## SiO$_2$(101) (α-cristobalite, single SiOH: 4.9 nm⁻²), surface O atom (bonded to H and Si, and to Hf of the adsorbate; donating an H bond to O; 0.1 Å below the adsorbate-free surface's top heavy atom) beside the adsorbed product of the step O-HfCl3* + H2O2 → O-HfCl2(OOH)* + HCl (earlier: HfCl4 binds at O-H and loses Cl as HCl), coverage 0.61 per nm²
r²SCAN+rVV10 results
remark: the product may have lower forms
d(O–H): 0.98 Å
d(O–Si): 1.68 Å
O–Hf bond length to the adsorbate: 2.32 Å
H···O hydrogen-bond length (as donor): 2.11 Å

## amorphous Al2O3 with 7.2 OH per nm², surface O atom (bonded to H and Al, and to Ti of the adsorbate; 0.3 Å below the adsorbate-free surface's top heavy atom) beside intact adsorbed TiCl4, coverage 0.90 per nm²
r²SCAN+rVV10 results
remark: one small patch, and a learned potential made the glass; the surface is metastable, as it has a lower form
d(O–H): 0.97 Å
d(O–Al): 1.81 Å
O–Ti bond length to the adsorbate: 2.12 Å

## hydroxylated (001) surface of monoclinic HfO$_2$ with 7.6 bridging OH groups per nm², surface O atom (bonded to H and 2 Hf; accepting an H bond from O, donating an H bond to O; 0.2 Å below the adsorbate-free surface's top heavy atom) beside reacted acetylacetone (enol) (split into C5H7O2 (on Hf) and H (on O)), coverage 0.95 per nm²
r²SCAN+rVV10 results
remark: other products may be lower
d(O–H): 1.01 Å
shortest O–Hf bond: 2.12 Å
longest O–Hf bond: 2.14 Å
acceptor···H separation in the H bond accepted from O–H: 1.73 Å
H···O hydrogen-bond length (as donor): 1.60 Å